Calculated properties

Sc5SnTe5(100) surface (C2/m, #12), 18.4 Å film
functional: SOGGA
theoretical energy band gap: 0.00 eV

RbBS3(001) surface (P2_1/c, #14), 11.2 Å film
functional: HISS
theoretical energy band gap: 3.78 eV

Ag2CuIn (C2/m, #12)
functional: HSE
theoretical energy band gap: 0.00 eV

SnZrO3 (R-3, #148), ultrathin sheet, 1 layer
functional: TASK
theoretical energy band gap: 4.14 eV

perovskite YGaO3
functional: HSE
theoretical energy band gap: 5.83 eV

ScHfNi, (001) film, about 8 Å thick (on the ordered crystal's own axes), with Si for the outermost Sc
functional: HSE
theoretical energy band gap: 0.00 eV

GaAl2P2Sb (Cm), (010) surface, 10.0 Å film
functional: HSE12s+SOC
theoretical energy band gap: 1.39 eV

Ba2YS3 (P-3m1, #164)
functional: HISS
theoretical energy band gap: 0.00 eV

CaScHf2N4 (Imma, #74)
functional: HISS
theoretical energy band gap: 0.00 eV

Ca3NiIn3Ge2(10-10) surface (P-62m, #189), 18.9 Å film
functional: r²SCAN
theoretical energy band gap: 0.00 eV

BaPdSi3 (I4mm), (100) surface, 8.7 Å film
functional: HISS
theoretical energy band gap: 0.00 eV

Ca3PbCu4As4F4 (I4mm, #107)
functional: HSE
theoretical energy band gap: 0.00 eV